{"compound": "the gas-phase reaction Mg(acac)2(OMe2) → Mg(acac)2 + Me2O", "system": "acac: acetylacetonato", "method": "PBE0-D3(BJ)", "Mg-O distance to the leaving ligand in the reactant [Å]": 2.124, "total Wiberg-Mayer bond order to the leaving ligand": 0.10, "relaxed force constant of the bond that breaks [N/m]": 57, "Bader charge on the leaving ligand in the reactant [e]": 0.01, "electronic dissociation energy to unrelaxed fragments [kJ/mol]": 91}